According to HSE06 hybrid DFT, a neutral Pt vacancy in NbPtPd4 in Cmmm (36-atom cell, from the pure elements) (remark: doubtful: it includes the strain energy of another functional's geometry) has a formation enthalpy of 1.9 eV.
According to HSE06 hybrid DFT, a neutral Te antisite on the Pt site (Te$_{\mathrm{Pt}}$) (next to 2 Ag and 4 Te) in Pt$_2$AgTe$_3$ in P-3m1 (pure-element reservoirs, 36-atom supercell) (remark: doubtful: it includes the strain energy of another functional's geometry) has a formation enthalpy of 1.7 eV.
According to r2SCAN meta-GGA, a neutral native Sc interstitial (Sc$_{\mathrm{i}}$) in ScCu$_6$O$_8$ in Fm-3m (pure-element reservoirs, 30-atom supercell) has a formation enthalpy of -3.7 eV.
According to DFT (PBEsol), a neutral Al vacancy (8-fold site) in Y3Ru2Al9 in Immm (28-atom cell, from the pure elements) has a formation enthalpy of 2.1 eV.